Simulation summary

## TiSi<sub>2</sub>O<sub>6</sub> in #96
hybrid DFT (HSE06) results
theoretical direct band gap: 6.36 eV

## Hg<sub>7</sub>Sb<sub>2</sub>OF<sub>14</sub> in #1
hybrid DFT (HSE06) results
theoretical direct band gap: 2.88 eV

## Li2NiNCl in P4/mmm
DFT (r2SCAN) results
theoretical direct band gap: 0.75 eV

## GaPN<sub>2</sub> in #4
hybrid DFT (HSE06) results
theoretical direct band gap: 3.75 eV
volumetric mass density: 4.01 g/cm^3
ΔE vs. competing phases: 73 meV/atom

## Cd(OH)F in #19
hybrid DFT (HSE06) results
theoretical direct band gap: 3.87 eV

## MoSeS in #186
HSE06+D3 results
theoretical direct band gap: 2.15 eV
volumetric mass density: 6.49 g/cm^3
ΔE vs. competing phases: 5 meV/atom

## Ba<sub>2</sub>PbZrO<sub>6</sub> in #155
hybrid DFT (HSE06) results
theoretical direct band gap: 2.73 eV
bandgap calculated with spin–orbit coupling (SOC): 2.71 eV

## Li<sub>2</sub>TiN<sub>2</sub> in #122
hybrid DFT (HSE06) results
theoretical direct band gap: 4.02 eV